Computed values

ZrLi2Rb2S4 (C222), C222-type order, 50% pairs of dissimilar atoms | MACE-MPA-0 (machine-learned potential) | energy measured from that of the C222 ordering with an unlike-pair fraction of 100%: -6.653 meV/atom